First-principles data

Q: What does DD-r²SCAN give for a Se–Pt defect pair (Se_Si–Pt_Si) in elemental silicon (Si) (spin-polarized, total moment 0 μB at charge state +2 and 1 μB at charge state +1)?
A: The (+2/+1) thermodynamic transition level above the valence band edge is 0.27 eV and the (+2/+1) thermodynamic transition level below the conduction band edge is 0.88 eV.

Q: What does HSE06 give for C on N's site next to S on N's site in wurtzite AlN (space group P63mc) (in its lowest form at each charge) (remark: the pair may not be bound; not checked against measurements)?
A: The (+2/+1) thermodynamic transition level above the valence band edge is 0.43 eV, the pressure coefficient of ε(+2/+1) − EV is 11 meV/GPa and the ∂(E_CBM − ε(+2/+1))/∂P is 33 meV/GPa.

Task: estimate the r²SCAN result for a Pt interstitial defect (Ptᵢ) in α-aluminum(III) oxide (space group R3̄c) (spin-polarized, total moment 0 μB at charge state +4 and 1 μB at charge state +3) (remark: the same atoms are lower as another defect; an unsure charge correction; this method missed its lab check).
Answer: (+4/+3) thermodynamic transition level above the valence band edge 1.40 eV and (+4/+3) thermodynamic transition level below the conduction band edge 5.75 eV

Q: What does DD-RSH-CAM give for a substitutional Gd impurity at the Be site (Gd_Be) in wurtzite beryllium monoxide (remark: the host's gap may be too wide; the carriers may be the host's own; this method missed its lab check; 4f levels left out)?
A: The (+1/0) thermodynamic transition level above the valence band edge is 9.05 eV and the (+1/0) thermodynamic transition level below the conduction band edge is 2.62 eV.

Q: What does r²SCAN with HSE06 band edges give for vanadium (V, which isn't a vacancy) on Al's site in Ga3AlP4 (space group P-43m) (an ordered alloy) (remark: less sure for a partly filled d or f shell; this method missed its lab check)?
A: The (+1/0) thermodynamic transition level above the valence band edge is 0.14 eV, the (+1/0) thermodynamic transition level below the conduction band edge is 2.15 eV, the (0/-1) thermodynamic transition level above the valence band edge is 1.83 eV and the (0/-1) thermodynamic transition level below the conduction band edge is 0.45 eV.

Q: What does DD-r²SCAN give for Mg on Ga's site next to S on O's site in beta-Ga2O3 (space group C2/m) (in its lowest form at each charge) (remark: not checked against measurements)?
A: The (+3/+1) thermodynamic transition level above the valence band edge is 2.32 eV, the pressure coefficient of ε(+3/+1) − EV is -14 meV/GPa and the ∂(E_CBM − ε(+3/+1))/∂P is 59 meV/GPa.

Task: estimate the G0W0 from r²SCAN + r²SCAN relaxation energies result for a substitutional C impurity at the Al site (C_Al) in ordered Ga₀.₈₇₅Al₀.₁₂₅As (space group F4̄3m) (alloy with ordered site occupancies) (remark: spin-orbit coupling matters here, and is left out; a charge may not be stable; not converged with the cell's size; not checked against measurements).
Answer: (+1/0) thermodynamic transition level above the valence band edge 1.20 eV and (0/-1) thermodynamic transition level above the valence band edge 1.31 eV

Task: estimate the DD-r²SCAN result for a H interstitial defect (Hᵢ) in 2H-tungsten(IV) selenide (space group P6₃/mmc) (spin-polarized, total moment 0 μB at charge state +1 and 1 μB at charge state 0).
Answer: (+1/0) thermodynamic transition level above the valence band edge 1.17 eV and (+1/0) thermodynamic transition level below the conduction band edge 0.28 eV

Q: What does r²SCAN give for a substitutional C impurity at the O site (C_O) in hexagonal lanthanum sesquioxide (space group P3̄m1) (N↑ − N↓ equivalent to 0 μB at q = +4 and 1 μB at q = +3, higher-lying local minimum at q = +4) (remark: one charge is never the lowest (negative U); this method missed its lab check)?
A: The (+4/+3) thermodynamic transition level above the valence band edge is 1.92 eV and the (+4/+3) thermodynamic transition level below the conduction band edge is 2.30 eV.

Q: What does DD-RSH-CAM give for a substitutional Re impurity at the Ca site (Re_Ca) in fluorite calcium difluoride (remark: spin-orbit coupling matters here, and is left out; less sure for a partly filled d or f shell; a charge may not be stable; the host's gap may be too wide)?
A: The (0/-1) thermodynamic transition level above the valence band edge is 10.44 eV, the (0/-1) thermodynamic transition level below the conduction band edge is 2.91 eV, the (-1/-2) thermodynamic transition level above the valence band edge is 10.53 eV and the (-1/-2) thermodynamic transition level below the conduction band edge is 2.81 eV.

Task: estimate the r²SCAN result for a H–Sn defect pair (Hᵢ–Sn_In) in indium monophosphide (InP) (most stable configuration of each charge state) (remark: the pair may not be bound).
Answer: (+2/0) thermodynamic transition level above the valence band edge 0.49 eV, pressure coefficient of ε(+2/0) − EV -25 meV/GPa and ∂(E_CBM − ε(+2/0))/∂P 111 meV/GPa

Task: estimate the DD-RSH-CAM result for a substitutional Pt impurity at the As site (Pt_As) in α-diarsenic triselenide (occupying 4e with 3 Se neighbours at an average 2.42 Å) (remark: spin-orbit coupling matters here, and is left out; less sure for a partly filled d or f shell; a charge may not be stable).
Answer: (-1/-2) thermodynamic transition level above the valence band edge 1.70 eV, (-1/-2) thermodynamic transition level below the conduction band edge 0.46 eV, (-2/-3) thermodynamic transition level above the valence band edge 1.76 eV and (-2/-3) thermodynamic transition level below the conduction band edge 0.40 eV